compound  system  theory  remark  result
Mo at the bcc W Σ9 (114)[1-10] symmetric tilt GB  solute coverage of one atom per 0.85 nm²  DFT (r2SCAN)  not checked against measurements  E_seg^FS (substitutional site in bulk W → as-cleaved surface site, negative = bound) -0.28 eV
Mo(110) (clean surface)  Cl atom (bonded to 3 Mo of the surface; one of 2 alike) of the adsorbed product of the step SiH2Cl* → SiH2* + Cl* (earlier: SiH2Cl2 dissociates at its bond to Cl), surface concentration Γ = 0.89 nm⁻²  r2SCAN ΔSCF on r2SCAN+rVV10 geometries  not checked against measurements; the product may have lower forms  ΔE_B(Cl 2p3/2) relative to Si-bonded Cl in SiH2Cl2 gas with the surface's pre-adsorption work function added -2.46 eV; Cl 2p3/2 initial-state shift vs. Si-bound Cl in SiH2Cl2(g), adsorbate-free surface work function added 0.94 eV; Cl 2p3/2 BE shift due to final-state effects, referenced to Cl bound to Si in SiH2Cl2 vapor (WF of the adsorbate-free surface added to the BE) -3.40 eV